Within DFT-PBEsol, NiZnAl₄ (I422, No. 97) is found to have a bulk modulus of 109 GPa.

Sc₃In₂AlN₆ (C2/m, No. 12) was studied in SevenNet-0+D3(BJ) (machine-learned potential), where its bulk modulus equals 205 GPa.

Within MACE-MPA-0 (machine-learned potential), Mg2TiSiO6 (R3) is found to have a bulk modulus of 184 GPa.

ordered Mg₀.₈Cd₀.₂S (I4̄m2, No. 119) was studied in PET-OMAD-S (machine-learned potential), where its bulk modulus equals 57 GPa.

Si₂SnC (P31m, No. 157) was studied in DFT (r2SCAN), where its bulk modulus equals 112 GPa.

Sc8Cu3AgAl4 (Pm-3m) was studied in SevenNet-l3i5 (machine-learned potential), where its bulk modulus equals 80 GPa.

AlGa5As6 (P31m) was studied in DFT-PBEsol, where its bulk modulus equals 71 GPa.

Ta2NbC3 (Immm) was studied in PET-MAD-S 1.6 (machine-learned potential), where its bulk modulus equals 244 GPa.

Within PET-OMat-S (machine-learned potential), Fe₆Sn₃SiGe₂ (P3m1, No. 156) is found to have a bulk modulus of 106 GPa.

ordered Ba₀.₂₅Sr₀.₇₅ (Fm3̄m, No. 225) was studied in DFT (r2SCAN), where its bulk modulus equals 11 GPa.

Mo₃Fe₂CoB₃ (Amm2, No. 38) was studied in MACE-MPA-0 (machine-learned potential), where its bulk modulus equals 289 GPa.

MgCd₂Zn₃O₆ (P31m, No. 157) was studied in SevenNet-0 (machine-learned potential), where its bulk modulus equals 114 GPa.

Within PET-OMat-S (machine-learned potential), Mg6SiSn2 (Immm) is found to have a bulk modulus of 45 GPa.

ordered Ga₀.₈Al₀.₂P (Imm2, No. 44) was studied in PET-MAD-S 1.6 (machine-learned potential), where its bulk modulus equals 79 GPa.

Ba6N2AsP (Fm-3m) was studied in DFT-PBEsol, where its bulk modulus equals 43 GPa.

Ge₇C (P4̄3m, No. 215) was studied in DFT-PBE, where its bulk modulus equals 73 GPa.